Si2N2O, O primary knock-on atom (PKA), sinoite structure, axes c < b < a, bonded to 2 Si, 200-atom cell at 0 K, kicked along [0.31 -1 -0.4], 80° from pointing at a bonded neighbour, on a line that passes 0.8 Å from the N atom 4.1 Å ahead, one trajectory after a recoil of 13.1 eV | r2SCAN molecular dynamics | d_min(O–Si) reached in the cell 1.58 angstrom | shortest Si-Si interatomic distance in the supercell during the trajectory 2.43 angstrom